Simulation summary

According to GGA-PBEsol, Tl4C2TeSe (space group R3m) has a lattice constant a of 4.036 Å, a unit cell dimension c of 86.25 Å, a calculated density of 8.582 g/cm^3, an average distance from each atom to its closest neighbor of 2.410 Å and an average distance from Se to its 4 nearest neighbors of 2.783 Å.